Calculated properties

Within HSE06 on r2SCAN geometries, a Zn atom (bonded to 4 O at 1.92 to 2.14 Å) in InGaZnO₄ (amorphous, quench rate = 270 K/ps) (defect-free, quenched sample 6) (remark: such values missed their lab check; a learned potential made the glass) is found to have a quadrupole coupling C_Q of ⁶⁷Zn of 24.3 MHz. Within HSE06 on r2SCAN geometries, a Zn atom (bonded to 4 O; to 5 O without the defect; 3.75 Å from the defect) at interstitial H (charge -1; as a hydroxyl; nearest metals Zn at 2.4 Å, In at 2.6 Å, In at 2.8 Å, In at 2.9 Å and In at 3.1 Å) in amorphous In-Ga-Zn oxide (In:Ga:Zn = 5:1:6) (remark: such values missed their lab check; a learned potential made the glass; metals trap two of the electrons, and in HSE06 such forms are almost never as stable as charge +1; includes a lasting rearrangement of the glass) is found to have a quadrupole coupling C_Q of ⁶⁷Zn of 23.1 MHz. Within HSE06 on r2SCAN geometries, a Zn atom (bonded to 4 O at 1.90 to 2.04 Å) (the lower in coupling of 2 such) in amorphous In-Ga-Zn oxide (In:Ga:Zn = 1:3:6) (defect-free, quenched sample 1) (remark: such values missed their lab check; a learned potential made the glass) is found to have a quadrupole coupling C_Q of ⁶⁷Zn of 24.2 MHz. Within r2SCAN, a Zn atom (bonded to 4 O; 3.36 Å from the defect) at an O vacancy (charge +2; the missing O was bonded to 1 In, 1 Ga and 1 Zn; nearest metals In at 2.2 Å, Zn at 2.3 Å, Ga at 2.8 Å, Zn at 3.1 Å and Zn at 3.4 Å) in amorphous In-Ga-Zn oxide (In:Ga:Zn = 1:1:4) (remark: such values missed their lab check; a learned potential made the glass) is found to have a quadrupole coupling C_Q of ⁶⁷Zn of -14.1 MHz and a field-gradient asymmetry η of 0.18.